crystal; symmetry; case; theory; remark; result
amorphous gallium zinc oxide with an atomic Ga:Zn ratio of 1:5; -; "Ga atom (bonded to 4 O; 3.97 Å from the defect) at interstitial H (charge -1; as H on metal; nearest metals Zn at 1.7 Å, Zn at 1.8 Å, Zn at 2.8 Å, Zn at 3.3 Å and Zn at 3.4 Å)"; HSE06 on r2SCAN geometries; "such values missed their lab check; a learned potential made the glass; usually not the lowest form at this charge"; ⁷¹Ga quadrupolar coupling constant C_Q 13.6 MHz
niobium trialuminide (NbAl3); I4/mmm; D0₂₂, uniaxial deformation normal to (001) with the transverse lattice clamped; RPBE; -; "tensile Cauchy stress σ at a strain of 1.2% 3.03 GPa; tensile Cauchy stress σ at a strain of 3% 7.21 GPa; tensile Cauchy stress σ at a strain of 6% 13.2 GPa; tensile Cauchy stress σ at a strain of 9% 18.1 GPa; tensile Cauchy stress σ at a strain of 12% 21.9 GPa; tensile Cauchy stress σ at a strain of 15% 24.7 GPa"
α-cristobalite SiO2(101) with 4.9 Cl per nm²; -; "etch step (*O)2SiCl2 + HCl(g) → (*O)SiCl3 + *OH (HCl breaking the Si-O back bond; once the site has reacted with 1 HCl), 1.63 nm² cell"; transition-state theory on rev-vdW-DF2//r2SCAN+rVV10; r2SCAN+rVV10 missed its lab check on barriers; "log10 reaction rate (s⁻¹ per free site, from gas, 1 Torr, 25 °C) -21.8; log10 reaction rate (s⁻¹ per free site, from gas, 1 Torr, 250 °C) -11.7; log10 reaction rate (s⁻¹ per free site, from gas, 1 Torr, 600 °C) -6.2; log10(k/s⁻¹) for barrier crossing from the adsorbed state at 25 °C -14.3"
c-silicon; -; substitutional Te impurity complexed with a single vacancy, q = 0, S = 1, approx. C3v; PBEsol on HSE06 geometries; "such values missed their lab check; the ground state is unsure; not corrected for spin contamination"; "spin-spin contribution to the zero-field splitting D 527 MHz; magnitude of the transverse zero-field splitting from dipolar spin-spin coupling alone 0.00 MHz"
the reaction Cu(dmap)2* → Cu(dmap)* + dmap* on Al/Cu-terminated θ-CuAl2(101); -; dmap: 1-dimethylamino-2-propoxide; harmonic transition-state theory on RPBE//rev-vdW-DF2; it probably has a faster way to split; "log10(k_rev/s⁻¹) at 300 °C, per site at unit coverages 1.5; log10 of the fraction of gas-phase collisions with the surface that lead to reaction at 300 °C 0.0"
α-aluminum oxide; -; Ca substituting for Al complexed with a Cu interstitial, ground-state structure at each charge state q; HSE; "the supercell may bias an open shell's anisotropy; not checked against measurements"; "E_f(strained) − E_f(unstrained) for q = +2 at EF = E_VBM, hydrostatic ΔV/V0 = -1.5% 611 meV; E_f(strained) − E_f(unstrained) for q = +2 at EF = E_VBM, hydrostatic ΔV/V0 = +1.5% -598 meV; formation energy at -2% (001) biaxial strain relative to the unstrained crystal, charge state +2, Fermi level at the valence band maximum 1177 meV; formation energy at +2% (001) biaxial strain relative to the unstrained crystal, charge state +2, Fermi level at the valence band maximum -679 meV; ΔE_form (-1% strain, uniaxial stress ∥ [100], q = +2, EF at VBM, most stable orientation) 193 meV; ΔE_form (+1% strain, uniaxial stress ∥ [100], q = +2, EF at VBM, most stable orientation) -139 meV"
bare RuAl (110) substrate; -; "C atom (bonded to H and 2 C, and to Ru of the surface; one of 4 alike) of intact adsorbed MgCp2, coverage = 1.00/nm2"; PBEsol ΔSCF on r2SCAN+rVV10 geometries; "not checked against measurements; partly dissociated, with a bond stretched by over 18%; at best metastable, as a reacted form is lower"; core-level C 1s binding-energy shift (relative to C bonded to H, 2 C and Mg in gaseous MgCp2, after adding the adsorbate-free surface's work function) -1.22 eV
Cl-terminated Si0.5Ge0.5(100)-(2×1) (one Cl per dimer atom); -; "C atom (in CH3; bonded to 3 H, and to Si of the surface) of reacted AlMe2Cl (split into CH3AlCl2 (with Cl from the slab, on Cl) and CH3 (on Si)), coverage = 0.82/nm2"; PBEsol ΔSCF on r2SCAN+rVV10 geometries; "not checked against measurements; one random arrangement of the alloy; other products may be lower"; ΔEB(C 1s) relative to gaseous Me2AlCl (reference C bound to 3 H and Al) -1.03 eV
a shorted capacitor of tetragonal (P4mm) PbZr0.5Ti0.5O3 (001) between Cr(001) electrodes; -; 16 cation planes thick, ending in (Zr,Ti)O2 below and PbO above, ordered alloy, bcc Cr strained to fit the film, abrupt single-domain model, polarized away from the top interface; LDA on r2SCAN+rVV10 geometries; "not checked against measurements; sensitive to spin; carriers spilled into the film in r2SCAN+rVV10, so barriers and fields reflect a pinned band edge, not the interface"; electric field in the film perpendicular to the interfaces (positive in the polarisation direction) -0.8 MV/cm
carbon (C); Fd-3m; substitutional Al impurity complexed with a single vacancy, charge -1, spin 1, about D3d symmetry, nucleus: C with 4 C at 1.54 to 1.55 Å, 2.46 Å from the atom with the most spin, mean of 6 alike; PBEsol on HSE06 geometries; -; "isotropic HFCC for ¹³C 4.56 MHz; dipolar ¹³C hyperfine coupling constant T (A∥ = a_iso + 2T) 1.05 MHz; N↑ − N↓ in the atom's Voronoi cell 0.014 electrons"
reaction Mo(PF3)* → Mo* + PF3* on Mo/Si-terminated tetragonal MoSi2(110); -; -; r2SCAN+rVV10//rev-vdW-DF2; "this method puts whole depositions too far uphill; a ligand is bound by another atom than usual"; reaction energy at infinite separation of the adsorbed species 0.13 eV
amorphous In-Ga-Zn-O (In:Ga:Zn = 3:2:1); -; "Zn atom (neighbours O at 2.00, 2.05, 2.06 and 2.09 Å; H at 1.70 Å; nearest metal Ga at 3.07 Å; 1.7 Å from the defect) at interstitial H (charge -1; as H on metal; nearest metals Zn at 1.7 Å, Zn at 1.8 Å, Ga at 3.1 Å, Zn at 3.1 Å and Ga at 3.2 Å)"; r2SCAN ΔSCF; "not checked against measurements; a learned potential made the glass; usually not the lowest form at this charge; without the cell's charged background, about 0.2 eV higher per unit of positive charge"; ΔBE(Zn 2p) relative to the Zn mean in the defect-free film -0.39 eV
Mg1 Se4 Zn3; P-43m; Au substituting for Mg, alloy with ordered site occupancies; r²SCAN; -; Bader charge on Au for defect charge state q = -1 -0.01 e
amorphous indium zinc oxide with an atomic In:Zn ratio of 1:2; -; Zn atom (bonded to 3 O at 1.91 to 1.93 Å), quenched sample no. 4, free of defects; r²SCAN; "such values missed their lab check; a learned potential made the glass"; "⁶⁷Zn NQCC (C_Q) 46.3 MHz; EFG asymmetry parameter η 0.34"
fluorinated beta-Ga2O3(010), 11.6 F/nm²; -; ligand transfer F* + SiF3Cl → Cl* + SiF4, which hands Cl to a top Ga atom (originally bonded to 3 F and 2 O), periodic surface cell, 1.37 nm² in area; r2SCAN+rVV10; the surface is metastable, as it has a lower form; "zero-point energy contribution to the activation energy from the adsorbed state -0.01 eV; ZPE correction to ETS (referenced to separated reactants) 0.03 eV; ΔZPE of adsorption before reaction 0.04 eV"
monoclinic (P21/c) HfO2 with Tb on 6.25% of the cation sites and compensating vacancies on 1.56% of the O sites; -; stress-free, one quasi-random Hf30Tb2O63 cell; r2SCAN+rVV10; -; "effective coordination number (ECN) of Tb 6.8; mean bond distance of Tb to its bonded neighbours 2.281 Å; effective coordination number (ECN) of Hf 6.6; mean bond distance of Hf to its bonded neighbours 2.123 Å; effective coordination number (ECN) of O 3.4; mean bond distance of O to its bonded neighbours 2.130 Å"